Simulation summary

Q: What does r2SCAN give for an As vacancy near the interface of Al2O3 on an As-terminated GaAs(001) surface (3.6 Å into the GaAs from interface 1, the upper As-terminated (001) face of GaAs against Al2O3, at a site bonded to 4 Ga) (remark: one site in one model; a metastable level in HSE06; the defect moves or rebonds away from this site; not converged with the cell's size; the same calculation in HSE06 missed its lab check)?
A: The defect transition level (0/-1) above EV of GaAs is 0.26 eV and the defect transition level (-2/-3) above EV of GaAs is 0.76 eV.